A (100) slab of NiAgCu2 in I4/mmm (3.7 Å thin film) was studied in DFT (r2SCAN), where its mean distance to the nearest neighbour equals 2.463 Å, its distance between the film's outermost nuclei equals 2.847 Å and its shortest distance between two atoms equals 2.413 Å.
Within DFT (r2SCAN), a (100) slab of BaCa2Au2 in I4/mmm (7.2 Å thin film) is found to have a mean distance to the nearest neighbour of 3.021 Å, a distance between the film's outermost nuclei of 5.350 Å and a shortest distance between two atoms of 2.745 Å.
Within DFT (r2SCAN), a (101) slab of Ti3Sb in I4/mcm (11.6 Å thin film) is found to have a mean distance to the nearest neighbour of 2.696 Å, a distance between the film's outermost nuclei of 10.31 Å and a shortest distance between two atoms of 2.582 Å.
A (001) slab of ordered Ga0.4Al0.6N in I4/mmm (10.3 Å thin film) was studied in hybrid DFT (HSE06), where its mean distance to the nearest neighbour equals 2.038 Å, its distance between the film's outermost nuclei equals 8.364 Å and its shortest distance between two atoms equals 2.012 Å.